Simulation summary

- zinc-blende ZnSe (space group F-43m), Mg on Zn's site, neutral, 1e20 defects/cm³: HSE06 (partly with r2SCAN force constants) + T-matrix and Boltzmann transport (remark: the same calculation in r2SCAN missed its lab check) mean phonon-defect scattering rate (0.5 THz) 0.013 ns⁻¹, mean phonon-defect scattering rate (1 THz) 0.23 ns⁻¹, mean phonon-defect scattering rate (1.5 THz) 2.1 ns⁻¹, mean phonon-defect scattering rate (2 THz) 8.5 ns⁻¹, mean phonon-defect scattering rate (3 THz) 23 ns⁻¹
- HfZrO4 (hafnium zirconate) (space group Pc), V_Hf, polar orthorhombic phase, Hf and Zr in alternate (001) planes, charge -4: r2SCAN (remark: such values missed their lab check, which had only other elements) initial-state Zr 3d binding-energy shift from the perfect crystal (one atom 3.3 Å from the defect's centre, the lower in value of 2 sorts there) -0.80 eV, initial-state Zr 3d binding-energy shift from the perfect crystal (one atom 3.3 Å from the defect's centre, the higher in value of 2 sorts there) -0.67 eV, initial-state Zr 3d binding-energy shift from the perfect crystal (one atom 3.4 Å from the defect's centre, the lower in value of 2 sorts there) -0.84 eV, initial-state Zr 3d binding-energy shift from the perfect crystal (one atom 3.4 Å from the defect's centre, the higher in value of 2 sorts there) -0.68 eV, initial-state Zr 3d binding-energy shift from the perfect crystal (one atom 3.6 Å from the defect's centre) -0.86 eV
- the gas-phase dissociative ionization e⁻ + SeEtCl → SeCl⁺ + C2H5 + 2 e⁻: CCSD(T)//ωB97X-D3(BJ) (remark: not checked against measurements) thermochemical threshold energy at 0 K 11.94 eV
- Si (elemental silicon), nearest-neighbor B_Si–H_i pair, in its lowest form at each charge: HSE06 lowest principal value of the elastic dipole (positive if it expands the crystal) (charge 0) -6.3 eV, middle principal value of the elastic dipole (positive if it expands the crystal) (charge 0) -6.3 eV, highest principal value of the elastic dipole (positive if it expands the crystal) (charge 0) -0.3 eV
- clean NiSi(010) slab (Miller indices referred to the Pnma cell with b shortest), surface Ni atom (bonded to 4 Si, and to S of the adsorbate; 0.2 Å above the adsorbate-free surface's top heavy atom) beside intact adsorbed MeSH, coverage 0.89 per nm²: PBEsol ΔSCF on r2SCAN+rVV10 geometries (remark: its lab check passed, but had no case like this; the thin slab distorts; the surface is metastable, as it has a lower form; its calibration, in a metal, may not carry over; at best metastable, as a reacted form is lower) core-level Ni 2p3/2 binding energy (from the Fermi level, calibrated to one measured line) 853.04 eV
- Hf-doped InGaZnO4 (R3m, 11.1% of Ga sites substituted, 1.4×10²¹ cm⁻³), crystal with Ga and Zn in separate layers, periodic array of neutral dopants, at the undoped r2SCAN lattice, no spin-orbit coupling: r2SCAN (remark: the same calculation in HSE06 missed its lab check) Fermi level above the valence band edge 3.142 eV, rise of the absorption edge 1.405 eV, optical effective mass of the electrons 0.472 m_e, unscreened plasma energy 2.00 eV
- CH3CH2CH2 adsorbed on Pt(111): optB88-vdW//rev-vdW-DF2 (remark: the same calculation in rev-vdW-DF2 missed its lab check) formation energy (against CH4(g) and H2(g)) 1.19 eV
- low-density a-InGaZnO4 (ρ = 5.24 g/cm³), In atom (bonded to 6 O at 2.13 to 2.35 Å), defect-free, quenched sample 7: LAK on r2SCAN geometries (remark: such values missed their lab check, which had only other elements; a learned potential made the glass) quadrupole coupling C_Q of ¹¹⁵In -161 MHz
- gas-phase reaction Zn(NEtMe)2 + H2S → Zn(NEtMe)(SH) + HNEtMe: ωB97M(2)//PBE0-D3(BJ) (remark: not checked against measurements) reaction enthalpy at 298 K -74.3 kJ/mol
- reaction Si(OH)3-SiH2OH + F⁻ (Si-Si cleavage, aqueous, Si cluster model), 3 further explicit waters, etchant at 1 mol/L, associative path: LC-ωPBE-D3(BJ)/SMD//B3LYP-D4 (remark: this method missed its lab check) Gibbs energy of the reactant complex relative to the separated reactants (25 °C) 14.0 kJ/mol, Gibbs energy of the first transition state relative to the separated reactants (Si-F forms, 25 °C) 42.6 kJ/mol, Gibbs energy of the first intermediate relative to the separated reactants (adduct, 25 °C) 30.7 kJ/mol, Gibbs energy of the second transition state relative to the separated reactants (Si-Si breaks, 25 °C) 81.5 kJ/mol, Gibbs energy of the second intermediate relative to the separated reactants (with the bond broken and a new group on the center, 25 °C) 56.9 kJ/mol, Gibbs energy of the third transition state relative to the separated reactants (H transfer, 25 °C) 57.5 kJ/mol
- α-aluminum(III) oxide (space group R-3c), As_Al: HSE06 distance from the As atom to its nearest neighbour, O (charge -2) 1.99 Å, displacement of the As atom from the lattice site (charge -2) 0.80 Å, distance from the As atom to its nearest neighbour, O (charge -4) 1.88 Å, displacement of the As atom from the lattice site (charge -4) 1.13 Å
- homogeneous gas reaction MoO2I2 + H → MoO2I + HI (abstraction by H): transition-state theory with Eckart tunneling on ωB97M-V//ωB97X-D3(BJ) (remark: not checked against measurements; in ωB97M-V at 300 °C it's limited by collisions, so only an upper bound; part of the path wasn't followed, so the barrier may be higher; a far lower saddle may exist; overstated, as the saddle lies below the reactants) log10 of the rate constant in cm³ molecule⁻¹ s⁻¹ (100 °C, high-pressure limit) -8.7, log10 of the rate constant in cm³ molecule⁻¹ s⁻¹ (200 °C, high-pressure limit) -8.6, log10 of the rate constant in cm³ molecule⁻¹ s⁻¹ (300 °C, high-pressure limit) -8.6, log10 of the rate constant in cm³ molecule⁻¹ s⁻¹ (400 °C, high-pressure limit) -8.5
- Sc3SnB (space group Pm-3m): r2SCAN lattice constant a 4.647 Å [experimental value: a = 4.571 Å (antiperovskite)]
- HF on beta-Si3N4 (0001) having 6.0 NH2/nm² plus 6.0 NH/nm², coverage 0.67 per nm², intact: ωB97M-V//r2SCAN+rVV10 (remark: not checked against measurements) adsorption energy (negative if bound) -0.67 eV
- 4H-SiC(0001) with each outermost Si atom capped by a single OH, reaction O-H* + MoO2Cl2 → O-MoOCl2(OH)*, 0.98 nm² cell: r2SCAN+rVV10 (remark: not checked against measurements; on the hexagonally stacked one of this polytype's two terraces) reaction energy (from the separated reactants to the adsorbed products) -0.20 eV
- gaseous BiH2: PBE0-D3(BJ) Bi-H distance (centre to ligand) 1.788 Å, intrinsic atomic orbital charge on the central Bi 0.19 e, Bader charge on the central Bi 0.57 e
- amorphous oxide of In and Ga in the atomic ratio 3:1, O atom (bonded to 2 In and 1 Ga; 3.38 Å from the defect) at an O vacancy holding one H (charge +1; as H on metal; the missing O was bonded to 2 In and 1 Ga; nearest metals Ga at 1.8 Å, In at 2.6 Å, In at 2.6 Å, Ga at 2.9 Å and In at 3.6 Å): r2SCAN (remark: not checked against measurements; a learned potential made the glass; without the cell's charged background, about 0.2 eV higher per unit of positive charge; with the core hole its sign may differ) initial-state O 1s binding-energy shift (relative to its element's mean in the defect-free film) 0.20 eV, initial-state O 1s binding-energy shift (relative to the same atom without the defect) 0.00 eV
- vapor-phase ligand metathesis of In(CH3)3 with Zn(C2H5)2 giving In(C2H5)(CH3)2 and Zn(C2H5)(CH3): PW6B95-D3(BJ)//ωB97X-D3(BJ) (remark: not checked against measurements) reaction enthalpy at 298 K -4.7 kJ/mol
- gaseous BeBr, name: beryllium monobromide: ωB97M-V//ωB97X-D3(BJ) Be 2s share of the orbital emptied by vertical ionization 72 %, Br 4p share of the orbital emptied by vertical ionization 11 %, share of the orbital emptied by vertical ionization that lies outside the free atoms' occupied shells 14 %, root-mean-square radius of the orbital emptied by vertical ionization 1.6 Å
- the reaction IrCl(CO)3* + AlH3* → Ir(CO)3* + AlH3Cl* on Ir(111): rev-vdW-DF2 (remark: this method puts whole depositions too far uphill; a bond is so stretched that an adsorbate may be little more than its pieces) reaction energy (each species adsorbed separately) -1.19 eV
- a free-standing (-101) film of 8 cation layers cut from monoclinic (P21/c) ZrO2, with 1 × (O replaced by 2 F) on each face per 35 Å² cell: r2SCAN+rVV10 (remark: not checked against measurements) mean bond length of F bound to 1 cation (at the surface) 1.90 Å, mean Bader charge of F bound to 1 cation (at the surface) -0.68 e, mean bond length of F bound to 2 cations (at the surface) 2.19 Å, mean Bader charge of F bound to 2 cations (at the surface) -0.76 e, mean bond length of O bound to 3 cations (at the surface) 2.11 Å, mean Bader charge of O bound to 3 cations (at the surface) -1.31 e
- Zn2SiO4 in the amorphous state, reaction Si-O + H2O → Si-OH + H-O of one molecule with one Si-O bond, lowest found in a search over such bonds: r2SCAN+rVV10 (remark: this method missed its lab check on reaction energies; a learned potential made the glass; the search is unsure in glasses with a metal) reaction energy (from the free gas and the empty glass, negative if favourable) -2.10 eV
- Co (cobalt metal) (space group P63/mmc), cleavage through a sheet of Cd on Co sites in the (0001) plane, 4.78 Cd per nm² or 1 per 4 primitive cells of the plane, neutral cell, cut between atomic planes 1.98 Å apart: PBEsol rigid separation energy (at a rigid opening of 0.25 Å) 0.368 J/m², rigid separation energy (at a rigid opening of 0.45 Å) 0.934 J/m², rigid separation energy (at a rigid opening of 0.53 Å) 1.179 J/m², rigid separation energy (at a rigid opening of 0.65 Å) 1.547 J/m², rigid separation energy (at a rigid opening of 0.9 Å) 2.244 J/m², rigid separation energy (at a rigid opening of 1.4 Å) 3.248 J/m²
- diffusion of the Al self-interstitial along the Σ9 (221)[1-10] symmetric tilt grain boundary in CsCl-type RuAl: r2SCAN (remark: not checked against measurements) migration barrier (along [11-4]) 3.66 eV
- the gas-phase reaction YCp2(iPr) → YCp2 + iPr: a collision-limit estimate on ωB97M(2)//PBE0-D3(BJ) (remark: not checked against measurements) log10 of an upper bound on the high-pressure rate constant in s⁻¹ (200 °C) -8.0, log10 of an upper bound on the high-pressure rate constant in s⁻¹ (300 °C) -3.2, log10 of an upper bound on the high-pressure rate constant in s⁻¹ (400 °C) 0.3
- GaAs (gallium monoarsenide), F_As, charge +1, spin 1/2, about Cs symmetry, nucleus: As with 4 Ga at 2.45 Å, 6.19 Å from the atom with the most spin, mean of 2 alike: HSE06 (remark: this charge is never the stable one; rough, as it's sensitive to the k-mesh) quadrupole coupling eQVzz/h of ⁷⁵As -3.28 MHz, field-gradient asymmetry η 0.56
- amorphous WO3 with 4.1 OH per nm² (a model of tungsten's native oxide), reaction MoO2Br2 → MoO2Br* + Br*, 1.46 nm² cell: r2SCAN+rVV10 (remark: this method missed its lab check on barriers; a lower path may exist; a structure isn't fully relaxed; one patch of a glass that a learned potential made; the saddle may be that of another motion) activation barrier (from the adsorbed state) 0.40 eV, transition-state energy (relative to the separated reactants) -0.39 eV
- two-atom system of uncharged Ru and Cd in free space, lowest electronic state found, relative to the separate atoms: scalar-relativistic ωB97M-V (remark: not checked against measurements) interaction energy (0.8 Å apart) 581.7 eV, interaction energy (0.9 Å apart) 352.6 eV, interaction energy (1 Å apart) 223.1 eV, interaction energy (1.1 Å apart) 145.4 eV, interaction energy (1.2 Å apart) 95.82 eV, interaction energy (1.3 Å apart) 63.13 eV
- NbRh3 (space group P63/mmc), r2SCAN structure: PBEsol + Boltzmann transport with a constant mean free path (remark: not checked against measurements) transverse orbital magnetoresistance Δρ/ρ (averaged over three axes, with field times mean free path at 100 T nm) 2.0 %, transverse orbital magnetoresistance Δρ/ρ (averaged over three axes, with field times mean free path at 1000 T nm) 34 %, longitudinal orbital magnetoresistance Δρ/ρ (averaged over three axes, with field times mean free path at 100 T nm) 0.42 %, longitudinal orbital magnetoresistance Δρ/ρ (averaged over three axes, with field times mean free path at 1000 T nm) 5.6 %
- two-atom system of uncharged He and O in free space, lowest electronic state found, relative to the separate atoms: scalar-relativistic LDA (remark: not checked against measurements) interaction energy (0.25 Å apart) 273.4 eV, interaction energy (0.3 Å apart) 177.0 eV, interaction energy (0.35 Å apart) 116.6 eV, interaction energy (0.4 Å apart) 77.64 eV, interaction energy (0.45 Å apart) 52.06 eV, interaction energy (0.5 Å apart) 35.04 eV
- wurtzite AlN with Zn on 16.7% of the cation sites and Hf on 16.7% of the cation sites, (0001) film at 0% biaxial strain, one quasi-random Al32Zn8Hf8N48 cell: LDA (remark: not checked against measurements) lattice constant a 3.193 Å, lattice constant c 5.008 Å
- bcc Mo(110)/S (3.6 atoms/nm²)/bcc Mo(110) interface, listed from the bottom up, close-packed rows parallel: LAK + Landauer transport (remark: the same calculation in r2SCAN missed its lab check on sharp joins of pure metals; an idealized interface) specific resistance 0.696 fΩ m², mean electron reflection probability 43.7 %, Landauer conductance per area 0.6285 ×10¹⁵ S/m²